Computed values

crystal, space group, functional, remark, result
C4HfTa3, "Cmmm, No. 65", HISS, -, calculated E_g 0.0 eV
SiTiZn2, "P4/mmm, No. 123", HSEsol, without LO-TO splitting, maximum zone-center phonon frequency (no LO-TO splitting) 347 cm⁻¹